Crystal	Space group	Case	Theory	Remark	Result
alpha-aluminium oxide	No. 167	hydrogen interstitial adjacent to the hydrogen interstitial, charge 0, Ci symmetry, local vibrational mode: the 4th highest of 5, mainly a rattling of the whole H2 molecule	r²SCAN	-	harmonic wavenumber 1150 cm-1
Nb3Be2	P4/mbm	(111) top surface, current along [10-1], single crystal with fully diffuse surfaces	r2SCAN + a Boltzmann size-effect model	not checked against measurements; its bulk resistivity comes from a calculation that missed its lab check	thin-film resistivity at 295 K (5 nm thick) 55.0 μΩ cm; thin-film resistivity at 295 K (10 nm thick) 49.3 μΩ cm; thin-film resistivity at 295 K (20 nm thick) 46.5 μΩ cm
thermal ALD of RhAl on Al/Rh-terminated RhAl(110) from Rh(C2H4)2Cp, then Al(CH3)3, then H2	-	doses: 10 Pa for 2 s then 100 Pa for 10 s then 100 Pa for 10 s, with 5 s purges	a mean-field microkinetic model on optB88-vdW//rev-vdW-DF2 (worse than guessing on published processes)	this model missed its lab check; the model has no sink for the precursor's carbon, so any that stays limits growth; self-limited growth, off the film's composition	net Al growth per cycle (400 °C) 13 atoms/nm²; net Rh growth per cycle (400 °C) 2.9 atoms/nm²
wurtzite GaN alloyed with Sc at 33.3% of the cation sites	-	(0001) film, -1% biaxial strain, one Ga32Sc16N48 SQS, single-domain	LDA	the same calculation in r2SCAN+rVV10 missed its lab check	piezoelectric constant d33,f of a clamped film (along its normal) 5.68 pm/V
NH3 adsorbed on amorphous Ta2O5 with 4.7 OH per nm²	-	coverage 0.79 per nm², intact	r2SCAN+rVV10	not checked against measurements; one small patch, and a learned potential made the glass; the surface is metastable, as it has a lower form	adsorption energy (negative if bound) -1.12 eV
Sn4Hf5	No. 193	DFT-r2SCAN optimised crystal structure	PBEsol + Boltzmann transport with a constant mean free path	the same calculation in r2SCAN missed its lab check; so anisotropic that a polycrystal's value can lie far from the mean	ordinary weak-field Hall coefficient at 295 K (negative if electron-like) (field along a) 3.51 ×10⁻¹⁰ m³/C; ordinary weak-field Hall coefficient at 295 K (negative if electron-like) (field along c) 2.72 ×10⁻¹⁰ m³/C; ordinary weak-field Hall coefficient at 295 K (negative if electron-like) (averaged over directions) 3.25 ×10⁻¹⁰ m³/C
non-crystalline SiO2 with 4.1 surface OH groups per square nanometer	-	reaction O-[C2H6ClSi]* + Hf(NMe2)4 → O-Hf(NMe2)3* + [C2H6ClSi]NMe2 (Hf(NMe2)4 = tetrakis(dimethylamido)hafnium) at a full inhibitor layer of dichlorodimethylsilane (bound by SiMe2Cl2 + H* → SiC2H6Cl* + HCl; 2.8 per nm²), supercell area 1.45 nm², p_gas = 10 Pa	transition-state theory on optB88-vdW//r2SCAN+rVV10	not checked against measurements; an unconfirmed saddle; one patch of a glass that a learned potential made; the slab has a lower form; with estimated vibrations	log10 of the rate constant of the reaction from the adsorbed state in s⁻¹ (250 °C) -15.8
tantalum arsenide	No. 109	-	PBEsol on rescaled r2SCAN geometries	not checked against measurements	bulk ballistic conductance per area at 300 K (along [1-10]) 0.0438 ×10¹⁵ S/m²
gas-phase silylation MoHCp(CO)3 + SiH4 → Mo(SiH3)Cp(CO)3 + H2	-	-	ωB97X-D3(BJ)	-	reaction entropy at 298 K and 1 bar -32.8 J/(mol K); zero-point contribution to the reaction enthalpy -5.6 kJ/mol
magnesia	-	substitutional gold on the magnesium site, Δμi = 0 for all elements, relative to the elemental phases	rev-vdW-DF2 with HSE06 band edges	not checked against measurements	formation energy with Fermi level in mid gap 8.23 eV; most stable charge with Fermi level in mid gap 0.00 e
ZnF2 (bulk)	P42/mnm	etch reaction ZnF2(s) + 2 Hhfac(g) → Zn(hfac)2(g) + 2 HF(g)	HSE06-D3(BJ)//r2SCAN+rVV10	only r2SCAN+rVV10 has a lab check's verdict; a structure isn't fully relaxed	overall reaction energy per atom removed 1.27 eV
antipolar Pbca phase of ZrO2 with Sr substituted on 3.12% of the cation sites and 1.56% of the O sites vacant for charge compensation	-	film constrained in plane to the (111) net of the polar phase, biaxially strained by +1%, own lowest-energy orientation, alloy modeled by one Zr31SrO63 SQS	PBEsol	not checked against measurements	shortest edge of the pseudocubic cell 5.064 Å; middle edge of the pseudocubic cell 5.116 Å; longest edge of the pseudocubic cell 5.285 Å
IGZO	No. 10	zinc monovacancy adjacent to substitutional tungsten on the indium site, ordered cations, ground-state configuration in each charge state	HSEsol	the supercell may bias an open shell's anisotropy; not checked against measurements	lowest principal value of the elastic dipole (positive if it expands the crystal) (charge +2, Fermi level at the valence band top) -10.8 eV; middle principal value of the elastic dipole (positive if it expands the crystal) (charge +2, Fermi level at the valence band top) -1.2 eV; highest principal value of the elastic dipole (positive if it expands the crystal) (charge +2, Fermi level at the valence band top) 7.7 eV
reaction Mo((CH3)3CNH)(NH)* → Mo((CH3)3CN)(NH)* + H* on Mo/N-terminated β-Mo2N(001)	-	-	r2SCAN+rVV10//rev-vdW-DF2	the same calculation in rev-vdW-DF2 missed its lab check; the barrier may be too low, as DFT didn't follow the whole path	activation barrier from the adsorbed reactant 0.81 eV
parallel H-MoTe2 bilayer switching from AbA BcB to AbA CaC stacking by interlayer sliding	-	2 GPa pressure applied perpendicular to the layers, first letter is the lowest site, anion sites in capitals	r2SCAN+rVV10	not checked against measurements	energy of a shear domain wall (Frenkel-Kontorova model) 1.154 eV/nm; energy of a tensile domain wall (Frenkel-Kontorova model) 1.857 eV/nm; width of a tensile domain wall (Frenkel-Kontorova model) 4.23 nm
single gas-phase pair of neutral Xe and Hg atoms	-	lowest electronic state found, interaction energy divided by the bare nuclear Coulomb repulsion	scalar-relativistic r2SCAN	not checked against measurements	screening function (1.5 Å apart) 0.00116; screening function (1.6 Å apart) 0.000859; screening function (1.8 Å apart) 0.000480; screening function (2 Å apart) 0.000275; screening function (2.2 Å apart) 0.000162; screening function (2.4 Å apart) 9.64e-05
amorphous Si4O5N2	-	reaction Si-O + NH3 → Si-NH2 + H-O of one molecule with one Si-O bond, at one 1.67 Å bond picked for a low transition state and for a low product, with the attacked Si bonded to 3 O and 1 N, and the leaving O to 2 Si at an angle of 91° to the bond	PBE0-D3(BJ) on r2SCAN+rVV10 geometries	a learned potential made the glass; the molecule is no longer intact at the start	computed gap of the cell at Γ (with the molecule beside it, before it reacts) 5.54 eV
amorphous 2:1:3 indium-gallium-zinc oxide	-	O atom (bonded to 1 In, 1 Ga and 2 Zn at 1.86 to 2.24 Å), pristine, quenched model 2	HSE06 on r2SCAN geometries	such values missed their lab check; a learned potential made the glass	quadrupole coupling C_Q of ¹⁷O -2.55 MHz
tantalum metal	No. 229	interstitial H paired with interstitial N, cell with 108 lattice sites, solute–solute distance 3.74 Å, 1 bridging host atom, H 4-fold and N 6-fold coordinated to Ta	r²SCAN	-	change in the relaxation volume on pairing -0.1 Å³; largest displacement of a host atom 0.38 Å; Bader charge of H -0.70 e; shortest H-Ta distance 1.91 Å; Bader charge of N -1.78 e; shortest N-Ta distance 2.03 Å
HF adsorbed on Ni-terminated δ-Ni2Si(100) (axes b < a < c)	-	-	RPBE//rev-vdW-DF2	the same calculation in rev-vdW-DF2 missed its lab check on binding energies	harmonic free energy of adsorption at 10 Pa (200 °C) 0.91 eV; harmonic free energy of adsorption at 10 Pa (300 °C) 1.11 eV; harmonic free energy of adsorption at 10 Pa (400 °C) 1.30 eV
COH(ads) → CO(ads) + H(ads) on NiSi(010) (Ni/Si termination, b < a < c)	-	-	harmonic transition-state theory on r2SCAN+rVV10//rev-vdW-DF2	the same calculation in rev-vdW-DF2 missed its lab check on barriers	log10 of the forward rate constant in s⁻¹ (200 °C) 9.1; log10 of the forward rate constant in s⁻¹ (300 °C) 9.7; log10 of the forward rate constant in s⁻¹ (400 °C) 10.1; log10 of the backward rate constant in s⁻¹ (300 °C, per site at unit coverages) 1.3
bare W(110) versus methylated amorphous SiO2 (a model of SiOCH), with 2.8 Si-CH3 and 1.4 OH per nm²	-	initial uptake of bis(ethylcyclopentadienyl)ruthenium after the inhibitor bis(dimethylamino)dimethylsilane (100 Pa; a layer with a one-molecule gap in each cell wherever it stays, which leaves SiOCH with none), 10 Pa precursor partial pressure	transition-state theory on optB88-vdW//r2SCAN+rVV10 (no better than guessing on published processes)	r2SCAN+rVV10 missed its lab check on sticking probabilities; first steps on ideal surfaces, not a film's selectivity; one patch of a glass that a learned potential made; the limits are for a further step that takes 1 s or no time; the slab may have a lower form; this approach missed its lab check on selectivity; uptake on SiOCH may be too high; uptake on W(110) may be too high	lower limit of log10 of the uptake rate on W(110) over that on SiOCH (150 °C) 14.4; upper limit of log10 of the uptake rate on W(110) over that on SiOCH (150 °C) 18.1
β-ZrF4(100)	-	reaction Zr(OiPr)2* + 2 F* → Zr vacancy + ZrF2(OiPr)2(g) at a top Zr atom (originally bonded to 6 F), 1.54 nm² cell	rev-vdW-DF2//r2SCAN+rVV10	not checked against measurements; a state may be metastable	desorption energy of the etch product 3.28 eV
pre-reaction complex of the gas-phase ligand exchange TaI5 + AlH3 → TaHI4 + AlH2I	-	in the singlet electronic state	ωB97X-D3(BJ)	-	Ta-I distance (bond that the reaction breaks) 2.75 Å; Ta-I Mayer bond order (bond that the reaction breaks) 0.90; Al-H distance (bond that the reaction breaks) 1.60 Å; Al-H Mayer bond order (bond that the reaction breaks) 0.93; Ta-H distance (bond that the reaction forms) 3.87 Å; Ta-H Mayer bond order (bond that the reaction forms) 0.00